zinc-blende GaP [F-43m], Cl on P's site, neutral, Cl relaxed off the site; DFT (PBEsol) (remark: rough, as an atom is too loosely held to be harmonic); on-site force constant of Cl (softest direction): 0.9 eV/Å²; on-site force constant of Cl (intermediate direction): 4.1 eV/Å²; on-site force constant of Cl (stiffest direction): 7.3 eV/Å²